{"compound": "cementite-type Pd3P", "system": "(010) facet, thickness t = 7.4 Å", "method": "DFT (PBEsol)", "surface energy [J/m2]": 1.5}